Q: What does LAK on r2SCAN geometries give for an In atom (with a share of the trapped electrons; neighbours O at 2.14, 2.18, 2.30 and 2.32 Å; nearest metal Ga at 2.61 Å; 1.52 Å from the defect) at an O vacancy holding one H (charge -1; as H on metal; the missing O was bonded to 1 In, 1 Ga and 1 Zn; nearest metals In at 1.5 Å, Ga at 1.6 Å, Ga at 2.6 Å, Ga at 3.5 Å and Ga at 3.6 Å) in amorphous-phase InGaZnO<sub>4</sub> (remark: such values missed their lab check, which had only other elements; a learned potential made the glass; the structure isn't a minimum in HSE06; metals trap two of the electrons, and in HSE06 such forms are almost never as stable as charge +1)?
A: The quadrupole coupling C_Q of ¹¹⁵In is -283 MHz and the field-gradient asymmetry η is 0.52.